RPBE//r2SCAN+rVV10 run on MgF₂ (110), reaction Mg* + 2 F* + Hacac(g) → Mg vacancy + MgF(acac)(g) + HF(g) at a top Mg atom (originally bonded to 5 F), cell area 1.58 nm² (remark: r2SCAN+rVV10 missed its lab check on which materials etch) finished: ΔE_rxn per atom removed (overall reaction) = 3.68 eV
RPBE//rev-vdW-DF2 run on Al(N(CH3)2)(CH3)2 adsorbed on Mo(111) (remark: the same calculation in rev-vdW-DF2 missed its lab check on binding energies) finished: harmonic-oscillator adsorption free energy at 10 Pa, 200 °C = -0.51 eV, harmonic-oscillator adsorption free energy at 10 Pa, 300 °C = -0.20 eV, harmonic-oscillator adsorption free energy at 10 Pa, 400 °C = 0.11 eV
HSE06-D3//r2SCAN+rVV10 run on TiCp2Me2 adsorbed on α-cristobalite SiO2(101) with 4.9 single silanols per nm², non-dissociative adsorption, θ = 0.61 nm⁻² (remark: the same calculation in r2SCAN+rVV10 missed its lab check) finished: E_slab+ads − E_slab − E_ads,free = -0.90 eV
r2SCAN ΔSCF on r2SCAN+rVV10 geometries run on amorphous InGaZnO4 with 6.9 OH per nm², surface Ga atom (bonded to 4 O, and to N of the adsorbate; 0.8 Å below the adsorbate-free surface's top heavy atom) beside intact adsorbed Hf(NMe2)4, coverage 0.86 per nm² (remark: its lab check passed, but had no case like this; one small patch, and a learned potential made the glass; the surface is metastable, as it has a lower form) finished: Ga 2p3/2 chemical shift referenced to the substrate's own Ga 2p3/2 line = 0.03 eV, Ga 2p3/2 initial-state shift vs. the substrate line = -0.18 eV, final-state term of ΔEB(Ga 2p3/2) relative to the substrate peak = 0.21 eV
GGA-PBEsol run on wz-AlN with a cation-site Yb concentration of 16.7%, 0 GPa, Al₄₀Yb₈N₄₈ quasirandom supercell, single configuration (remark: the same calculation in r2SCAN+rVV10 missed its lab check) finished: ion-clamped dielectric constant perpendicular to c = 5.04, ε∞ (E ∥ c) = 5.25
DFT-LDA run on a (110) superlattice of perovskite SrTiO3 and LaScO3, 1 and 1 cation planes in turn, stress-free, space group P21, pseudocubic axes a ≤ b (remark: the same calculation in PBEsol on the r2SCAN+rVV10 structure missed its lab check) finished: ε∞,aa = 5.38, ε∞ along b = 5.50, optical permittivity ε∞ along c = 5.38
r²SCAN run on a-In–Ga–Zn–O with cation ratio In:Ga:Zn = 1:1:4, Ga atom (bonded to 4 O; 3.95 Å from the defect) at an O vacancy holding two H (charge +2; as one H on metal and a hydroxyl; the missing O was bonded to 2 Ga and 1 Zn; nearest metals Ga at 1.8 Å, Zn at 1.9 Å, Ga at 2.0 Å, Ga at 3.2 Å and Ga at 3.4 Å) (remark: such values missed their lab check; a learned potential made the glass) finished: ⁷¹Ga QCC (C_Q) = -25.8 MHz, electric field gradient asymmetry parameter = 0.51
a collision-limit estimate on ωB97M-V//PBE0-D3(BJ) run on gas-phase reaction [Al(iPr)3]2 → 2 Al(iPr)3 (remark: not checked against measurements) finished: log10 of the upper limit to the high-pressure-limit rate constant (s⁻¹) at 200 °C = 12.8